{"compound": "bare (-111) surface of monoclinic HfO2", "system": "surface Hf atom (bonded to 6 O, and to O of the adsorbate; 1.4 Å below the adsorbate-free surface's top heavy atom; one of 3 alike) beside intact adsorbed dicobalt hexacarbonyl tert-butylacetylene, at a coverage of 0.76/nm²", "method": "r2SCAN on r2SCAN+rVV10 geometries", "remark": "at best metastable, as a reacted form is lower; less sure, as electrons probably drifted into a level that the hole pulls down", "Bader atomic charge q(Hf) in the core-hole final state, hole charge counted [e]": 2.79}